Simulation summary

RPBE run on Mg2TaB4 (R-3m), (0001) face, slab: large finished: E_ads(Cl) from RPBE = -1.65 eV, RPBE adsorption energy of OH = -1.67 eV, RPBE-calculated ΔE_ads(Cl) − ΔE_ads(OH) = 0.02 eV